r2SCAN+rVV10 gives a N atom occupying an O lattice site (N_O) (site 2 of 10) in VNbTa2O10 [Pm, no. 6] (doped with 10% nitrogen) a total magnetization of the cell of 0.944 μB and a maximum local spin moment of 0.537 μB.